Simulation summary

When orthorhombic Zn₃Cd₂In₂S₈ (F222) (under biaxial strain of -3.6% in the (001) plane, other dimensions fixed) is calculated with DFT-r2SCAN, the E_strain is 24.46 meV/atom and the mean in-plane stress (negative in compression) is -5.088 GPa. When delta-GaSe (P63mc) (+2% uniaxial strain along [11-20]) is calculated with CHGNet 0.3.0+D3(BJ) (machine-learned potential), the E_strain is 1.067 meV/atom and the σ (uniaxial, tension positive) is 0.766 GPa. When Hg5Se4Te (R3m) (-2.4% uniaxial strain along [0001]) is calculated with r²SCAN+D3(BJ)-ATM, the E_strain is 2.912 meV/atom and the σ (uniaxial, tension positive) is -1.254 GPa. When tetragonal Zr₂AgAl (P4/mmm) (+1.5% strain along [110], no Poisson relaxation) is calculated with PET-OMAD-S (machine-learned potential), the E_strain is 2.111 meV/atom and the σ (uniaxial, tension positive) is 2.465 GPa. We ran WC on Ruddlesden-Popper Ba₂ZrO₄ (I4/mmm) (-1% strain applied along the [100] axis) and found that its E_strain is 1.144 meV/atom and its σ (uniaxial, tension positive) is -2.134 GPa. We ran DFT-r2SCAN on CdZnTe2 (Pmc21) (+1.5% shear strain between [100] and [001]) and found that its E_strain is 0.337 meV/atom and its stress in shear is 0.227 GPa. When monoclinic ordered ZnS₀.₄Se₀.₂Te₀.₄ (Cm) (-1% biaxial strain parallel to (001)) is calculated with SevenNet-0 (machine-learned potential), the E_strain is 1.030 meV/atom and the mean in-plane stress (negative in compression) is -0.676 GPa. When PdPtSn2S8 (P-1) (+1.2% biaxial strain in the (100) plane) is calculated with PET-MAD-S 1.6+D3(BJ) (machine-learned potential), the E_strain is 3.397 meV/atom and the mean in-plane stress (negative in compression) is 2.147 GPa.